[harmonic transition-state theory on r2SCAN+rVV10//rev-vdW-DF2] bond-breaking step MoO2Br2* → MoOBr2* + O* on boron-precovered molybdenum (321), 16.2 B nm⁻², in-plane cell area 1.11 nm² (remark: the same calculation in rev-vdW-DF2 missed its lab check on clean surfaces' barriers; it may split as it lands; the barrier may be too high, as the path starts above the reactants' lowest state; the surface itself rearranges; the layer rearranges into a higher form than its reference, and a lower one may exist; the search may have missed a lower arrangement of the layer; a lower path, on which other bonds change too, may exist; may be too fast, as any rise to the separated fragments isn't counted; further bonds break past the saddle): log10(k1/s⁻¹), forward step, T = 200 °C = 4.3, log10(k1/s⁻¹), forward step, T = 300 °C = 5.9, log10(k1/s⁻¹), forward step, T = 400 °C = 7.1
[harmonic transition-state theory on rev-vdW-DF2] reaction AlH3(N(CH3)3)* → AlH2(N(CH3)3)* + H* on a rhodium (111) surface precovered with 6.0 Cl nm⁻², in-plane cell area 1.01 nm² (remark: this method missed its lab check on clean surfaces' barriers; an adsorbed state may be short-lived; it may split as it lands; the saddle has no imaginary mode on a rigid slab; the saddle is mainly another motion than the bond's breaking; may be too fast, as any rise to the separated fragments isn't counted): log10(k1/s⁻¹), forward step, T = 200 °C = 12.3, log10(k1/s⁻¹), forward step, T = 300 °C = 12.3, log10(k1/s⁻¹), forward step, T = 400 °C = 12.3
[harmonic transition-state theory on rev-vdW-DF2] the reaction (CH3)2NNH2* → N(CH3)2* + NH2* on Ru(0001) precovered with 4.9 C2H5 per nm², 1.02 nm² cell (remark: this method missed its lab check on clean surfaces' barriers; the layer has a lower arrangement that the search missed; the barrier may be too high, as the path starts above the reactants' lowest state; the search may have missed a lower arrangement of the layer; may be too fast, as any rise to the separated fragments isn't counted): log10(k1/s⁻¹), forward step, T = 200 °C = 4.9, log10(k1/s⁻¹), forward step, T = 300 °C = 6.2, log10(k1/s⁻¹), forward step, T = 400 °C = 7.1